[LDA] tetragonal HfSi5N8 (space group I-4, no. 82): calculated E_g = 3.39 eV
[LDA] cubic Sc3BPb (space group Pm-3m, no. 221): bulk modulus K = 89 GPa
[HSE06@PBE] cubic NaI (space group Fm-3m, no. 225): calculated lowest direct band-gap energy E_dir = 4.639 eV [experimental value: band gap 5.8 eV]
[vdW-DF2] hexagonal NiSi (space group P63/mmc, no. 194), input structure: wurtzite (B4): electronic density of states near the Fermi level (within about 0.2 eV) = 0.604 states/eV per atom, total-energy difference E − E_P213 = 124.7 meV/atom
[rev-vdW-DF2] monoclinic Co2PAsSe6 (space group Cm, no. 8): mean distance between the cobalt site and the 6 closest atoms = 2.398 Å
[r2SCAN] rhombohedral AlInPAs (space group R3m, no. 160), (11-20)-plane biaxial strain: +0.8%: hole conductivity effective mass (directional harmonic mean) = 0.211 m0
[r2SCAN] monoclinic Li2Mn3GaO8 (space group P2/c, no. 13): net spin moment = 0.71 μB/atom
[SevenNet-l3i5 (machine-learned potential)] MgLaScO4 (space group I4mm): frequency of the lowest Γ-point optical mode (negative values denote imaginary frequencies) = -215.3 cm⁻¹
[PBEsol] orthorhombic Y3GeN3O2 (space group Fmm2, no. 42), (001)-plane biaxial strain: +1.5%, cell clamped out of plane: hole conductivity effective mass (directional harmonic mean) = 0.967 m0, ΔE vs. the undeformed cell = 6.115 meV/atom, mean biaxial stress (tension positive) = 5.376 GPa
[PET-MAD-S 1.6 (machine-learned potential)] tetragonal HgZn2Sn3P6 (space group P-4m2, no. 115), (110)-plane biaxial strain: -2%: cell volume per atom = 23.1 A^3/atom
[PBEsol] tetragonal MnFe2Pt4Ni5 (space group P4mm, no. 99), +3% [001] uniaxial strain, lateral dimensions fixed (remark: doubtful): ΔE vs. the undeformed cell = 9.770 meV/atom
[vdW-DF-cx] rhombohedral Ga4AlAs2Sb3 (space group R3m, no. 160) (remark: doubtful): electronic density of states near the Fermi level (within about 0.2 eV) = 0.029 states/eV per atom
[HSE06@PBE] orthorhombic Al4PAs3 (space group Amm2, no. 38), +5.4% shear deformation between [001] and [010]: calculated E_g = 1.65 eV
[PBE] ZnAuAlO4 (space group R3m): electronic density of states near the Fermi level (within about 0.2 eV) = 0.302 states/eV per atom
[PBEsol] monoclinic MgCdZn4O6 (space group Cm, no. 8), +1.8% shear deformation between [001] and [010]: ΔE vs. the undeformed cell = 0.430 meV/atom, tangential stress = 0.606 GPa
[PBE] hexagonal Hg3Cd (space group P63/mmc, no. 194) (remark: doubtful): mass per unit volume = 11.10 g/cm³, cell parameter a = 7.230 Å, mean distance between the cadmium site and the 12 closest atoms = 3.370 Å
[PET-OMAD-S (machine-learned potential)] WTe2, atomically thin sheet, isotropic in-plane strain of +0.5%: frequency of the lowest Γ-point optical mode (negative values denote imaginary frequencies) = 119.5 cm⁻¹
[PBE] Pt2Fe3 (space group I4/mmm): formation energy per atom = -0.12 eV atom⁻¹
[PBE] hexagonal Mg3ZnO4 (space group P-6m2, no. 187): cell volume per atom = 11.5 A^3/atom
[PBE] orthorhombic MoAg (space group Pmma, no. 51) (remark: doubtful: it includes the strain energy of another functional's geometry): formation energy per atom = 0.53 eV atom⁻¹
[LDA] trigonal TaWN2 (space group P3m1, no. 156), uniaxial strain ∥ [0001]: -1%: electronic density of states near the Fermi level (within about 0.2 eV) = 0.685 states/eV per atom, average Fermi velocity = 3.047 10⁵ m/s, ΔE vs. the undeformed cell = 1.130 meV/atom, σ (uniaxial, tension positive) = -3.225 GPa
[PBE+D3(BJ)] trigonal PbZnSSe (space group P3m1, no. 156), +1.5% [1-100] uniaxial strain, lateral dimensions fixed (remark: doubtful: the gap is so narrow that the bands may be inverted): m_e* = 0.12 m0
[PBEsol] rhombohedral Cs6OBr4 (space group R-3c, no. 167), (10-10)-plane biaxial strain: -2.25%: ΔE vs. the undeformed cell = 3.429 meV/atom, mean biaxial stress (tension positive) = -0.573 GPa
[LDA] tetragonal In3As2Sb (space group I-4m2, no. 119): G_VRH = 25.53 GPa, Young's modulus (Voigt–Reuss–Hill average) = 66.23 GPa, elastic stiffness coefficient c11 = 93.97 GPa, elastic stiffness coefficient c12 = 26.82 GPa, elastic stiffness coefficient c13 = 43.04 GPa, elastic stiffness coefficient c33 = 76.18 GPa